Calculated properties

Mo (space group Im-3m), Ca migration by the vacancy mechanism, on Mo's site, paired with a vacancy of Mo / r2SCAN / Bader charge of Ca (at the transition state) 1.08 e / magnetic moment of Ca (at the transition state) 0 μB / relaxation volume (at the transition state) 0.7 Å³ / shortest Ca-Mo distance (at the transition state) 2.78 Å
intermetallic OsAl (space group No. 221), calcium substitutional on osmium (Ca_Os) / r2SCAN / Bader charge of Ca 1.13 e / magnetic moment of Ca 0 μB / relaxation volume 11.9 Å³ / shortest Ca-Al distance 2.78 Å / shortest Ca-Os distance 2.99 Å